Simulation summary

2H-tungsten diselenide, defect pair of nitrogen replacing selenium and tantalum replacing tungsten, 2H polytype, at the measured lattice, charge -1, Cs symmetry by RPBE → interatomic distance d_N–W from the defect N, averaged over 2 adjacent W atoms 2.017 Å